HSE gives germanium substituting for nitrogen in aluminum nitride (AlN) (charge +2, spin 3/2, about C3v symmetry, nucleus: Al with 4 N at 1.86 to 1.90 Å, 4.9 Å from the atom with the most spin, mean of 6 alike) (remark: the isotropic part lacks core polarization) a ²⁷Al principal hyperfine constant Aii (smallest in magnitude) of 1.92 MHz, an intermediate-magnitude principal value of the ²⁷Al hyperfine tensor of 1.98 MHz and a principal ²⁷Al hyperfine coupling of largest magnitude of 3.72 MHz.

HSE predicts that arsenic substituting for aluminum in corundum (Al2O3) (charge +1, spin 1/2, about C3 symmetry, nucleus: Al with 6 O at 1.85 to 1.97 Å, 3.54 Å from the atom with the most spin, mean of 3 alike) (remark: this charge is never the stable one; the isotropic part lacks core polarization) has a ²⁷Al principal hyperfine constant Aii (smallest in magnitude) of 2.22 MHz, an intermediate-magnitude principal value of the ²⁷Al hyperfine tensor of 2.51 MHz and a principal ²⁷Al hyperfine coupling of largest magnitude of 4.19 MHz.